| Formula | Symmetry | System | Functional | Remark | Result |
|---|---|---|---|---|---|
| AlHCl* → AlCl* + H* on the Al-terminated Ni2Al3(10-11) surface | - | - | r2SCAN+rVV10//rev-vdW-DF2 | the same calculation in rev-vdW-DF2 missed its lab check | barrier height from the adsorbed reactant to the transition state 0.38 eV |
| monoclinic HfO2 | P21/c | defect pair of a Ba-for-Hf substitution and a F-for-O substitution, O site in a shell of 3 Hf, mean radius 2.08 Å, charge states 0 and -1 with net moments of 1 μB and 0 μB respectively | HISS | one charge is never the lowest (negative U); the host also self-traps holes; from an extrapolated curve; such barriers missed their lab check, and real ones can be far lower | E_b,p (classical, CC diagram, q = -1 before capture) 0.05 eV |
| θ-Al2O3 | C2/m | defect pair of a F-for-O substitution and a F-for-O substitution, charge -1, spin 1/2, on the O site with 3 Al at a mean 1.83 Å and the O site with 3 Al at a mean 1.79 Å, about C1 symmetry, nucleus: O with 3 Al at 1.75 to 1.90 Å, 3.06 Å from the atom with the most spin | hybrid DFT (HSE06) | - | smallest-magnitude principal value of the ¹⁷O hyperfine tensor -35.7 MHz; oxygen-17 hyperfine interaction tensor eigenvalue with the middle absolute value -35.7 MHz; oxygen-17 hyperfine interaction tensor eigenvalue farthest from zero -50.2 MHz; core spin-polarisation contribution to A_iso(¹⁷O) 3.18 MHz |
| interstitial oxygen in amorphous gallium zinc oxide (Ga:Zn = 1:1) | - | mean over 4 sites with 1 Ga + 2 Zn around the defect's anion | hybrid DFT (HSE06) | a learned potential made the glass; not checked against measurements; a lower hop is often missed | lowest single-hop barrier (charge -2, the spare oxide ion moves on) 0.85 eV |
| ordered Hf0.5Zr0.5O2 | Pc | defect pair of a N-for-O substitution and a Si-for-Hf substitution, polar orthorhombic phase, Hf and Zr in alternate (001) planes, charge 0, spin 1/2, on the O site with 2 Hf and 1 Zr at a mean 2.11 Å, about C1 symmetry, nucleus: O with 2 Zr at 2.11 to 2.34 Å and 2 Hf at 2.15 to 2.22 Å, 2.9 Å from the atom with the most spin | hybrid DFT (HSE06) | this charge is never the stable one | smallest-magnitude principal value of the ¹⁷O hyperfine tensor -3.62 MHz; oxygen-17 hyperfine interaction tensor eigenvalue with the middle absolute value -3.67 MHz; oxygen-17 hyperfine interaction tensor eigenvalue farthest from zero -12.3 MHz; core spin-polarisation contribution to A_iso(¹⁷O) 2.08 MHz |
| hydroxylated (101) face of α-cristobalite SiO2 with 4.9 OH nm⁻² present as single silanols | - | band of the C-C stretch of CH3 bonded to C (mixed with the symmetric N-C stretch of CH2 bonded to C and N; rock of CH3 bonded to C; the higher in wavenumber of 2 such; 5 modes per cell) at the reacting site after the step O-H* + Hf(NEt2)4 → O-Hf(NEt2)3* + HNEt2, lateral cell size 1.6 nm² | rev-vdW-DF2 | the product may have lower forms | mean internuclear distance r of the bonds taking part in the stretch 1.530 Å |
| monoclinic YAl3N4 | Cm | Ce-for-Y substitution, atomically ordered alloy | hybrid DFT (HSE06) | not checked against measurements | emission FWHM at 300 K for hole capture in charge state 0 0.55 eV |
| cyclo[CCCH2CHCHCHCHCH]* + * → cyclo[CCCH2CHCCHCHCH]* + H* over Rh(100) | - | - | harmonic transition-state theory on optB88-vdW//rev-vdW-DF2 | the same calculation in rev-vdW-DF2 missed its lab check on barriers | log10 of the forward rate constant in s⁻¹ at 200 °C 7.8; log10 of the forward rate constant in s⁻¹ at 300 °C 8.7; log10 of the forward rate constant in s⁻¹ at 400 °C 9.4; log10 of the site-normalized backward rate constant in s⁻¹ at unit coverages, 300 °C 8.3 |